Simulation summary

Task: estimate the B3LYP-D4/C-PCM result for the first transition state in the aqueous cleavage of the Ge-Ge bond of Ge(GeH3)(OH)2-GeH3 (a cluster model of germanium) by water (2 further explicit waters, in pure water, direct path with no adduct; at this point: Ge-O forms, Ge-Ge breaks and H transfer).
Answer: Ge–Ge(leaving group) distance 3.372 Å, magnitude of the imaginary frequency ν‡ 71 1/cm, r(Ge–O, forming) 1.840 Å and angle θ between the incipient bond and the bond to the leaving group (LG) 76 degrees